DFT results

PBE+D3(BJ) predicts that ordered TiNCl0.5Br0.5 in No. 25 ((001)-plane biaxial strain: -1.5%) has a calculated band gap of 0.7 eV.